Simulation summary

## Ag2GeS2Te in Imm2, (010) surface, 5.9 Å film
hybrid DFT (HSE06) results
computed min. direct gap: 1.240 eV

## MnO<sub>7</sub>Si<sub>2</sub>Sr<sub>2</sub> in P-42<sub>1</sub>m, neutral missing Si atom (VSi), 48 atoms/cell
hybrid DFT (HSE06) results
remark: doubtful
computed largest energy gap near the Fermi level: 1.286 eV

## La<sub>2</sub>MgZn in Fm-3m, neutral Mg-on-La antisite (MgLa), 32 atoms/cell
DFT (r2SCAN) results
mean density of states in a window of roughly ±0.4 eV centred on E<sub>F</sub>: 0.931 states/eV per atom

## Ge<sub>11</sub>SiSn<sub>4</sub> in P3m1
DFT (r2SCAN) results
mean density of states in a window of roughly ±0.4 eV centred on E<sub>F</sub>: 0.128 states/eV per atom